Simulation summary

With r2SCAN ΔSCF on r2SCAN+rVV10 geometries, we obtain for a C atom (in C12H33HfN4; bonded to 2 H, N and C; one of 4 alike) of reacted Hf(NEtMe)4 (turned into C12H33HfN4 (with H from the slab, on Hf and O)) on hydroxyl-covered m-HfO2(-111) with terminal OH at 2.3/nm², bridging OH at 2.3/nm² and H2O at 2.3/nm² (0.76 nm⁻² coverage) (remark: not checked against measurements; other products may be lower) a shift in C 1s core binding energy relative to carbon attached to 2 H, N and another C in Hf(NMeEt)4 gas of -0.34 eV, an initial-state C 1s binding-energy shift with respect to C bonded to 2 H, N and C in the gas-phase Hf(NEtMe)4 molecule of 0.47 eV and a final-state relaxation contribution to the C 1s XPS shift relative to C bonded to 2 H, N and C in the gas-phase Hf(NEtMe)4 molecule of -0.81 eV.
Calculations on a C atom (in C6H10; bonded to 2 C, and to Si of the surface) of reacted 3-hexyne (turned into C7H13 (with CH3 from the slab, on Si)) on a-SiO2 terminated by OSi(CH3)3 (2.1 nm⁻²) and OH (2.1 nm⁻²) (0.69 nm⁻² coverage) with PBEsol ΔSCF on r2SCAN+rVV10 geometries (remark: not checked against measurements; one small patch, and a learned potential made the glass; the surface is metastable, as it has a lower form; other products may be lower) yield a core-level C 1s binding-energy shift (relative to C bonded to 2 C in gaseous hexyne) of -1.50 eV.
Calculations on a C atom (bonded to 3 H and O; one of 4 alike) of intact adsorbed Hf(OMe)4 on hydroxylated monoclinic ZrO2(-111), with 4.5 bridging OH per nm² (coverage 0.75 per nm²) with HSE06 ΔSCF on r2SCAN+rVV10 geometries (remark: not checked against measurements; a bond of the surface opens) yield a C 1s binding energy shift relative to C bonded to 3 H and O in gas-phase Hf(OMe)4 of -0.72 eV.
Calculations on a C atom (in C8H18N2Ni; bonded to H, N and 2 C; one of 2 alike) of the adsorbed product of the step Si-H* + Ni(iPr-amd)2 → Si-Ni(iPr-amd)* + HiPr-amd (iPr-amd = N,N'-diisopropylacetamidinato) on H–Si(100)(2×1) with one Si–H bond per dimer atom (0.85 nm⁻² coverage) with r2SCAN ΔSCF on r2SCAN+rVV10 geometries (remark: not checked against measurements; the product may have lower forms) yield a XPS chemical shift of C 1s vs. C bonded to 4 H in CH4(g) of -0.25 eV, a C 1s initial-state shift vs. C bound to 4 H in CH4(g) of 2.26 eV and an electronic relaxation part of the carbon 1s XPS shift, referenced to C attached to 4 H in CH4 vapour of -2.51 eV.